{"formula": "Σ53 (720)[001] symmetric tilt grain boundary in diamond-cubic Si", "xc": "HSE", "remark": "from thin grains and few k-points, so it can be tenths of an eV off", "calculated band-gap energy [eV]": 1.29, "highest occupied level relative to the bulk valence band maximum [eV]": -0.15, "lowest unoccupied state energy referenced to the bulk conduction-band minimum [eV]": 0.00}